Computed values

[PET-OMat-S (machine-learned potential)] IrCo₂Ni in R3̄m, No. 166 (remark: not the ground state): ΔHf = 0.07 eV/atom
[rSCAN] Pt₄Ga₇Al in Amm2, No. 38 (remark: doubtful: it includes the strain energy of another functional's geometry): ΔHf = -0.68 eV/atom
[r2SCAN] Ca₂LaNbO₆ in Fm3̄m, No. 225 (remark: doubtful: it includes the strain energy of another functional's geometry): ΔHf = -2.95 eV/atom
[SevenNet-0+D3(BJ) (machine-learned potential)] stishovite (SiO2) in P42/mnm: ΔHf = -2.77 eV/atom; vs experiment: formation enthalpy = -874.4 kJ/mol (stishovite, 298 K)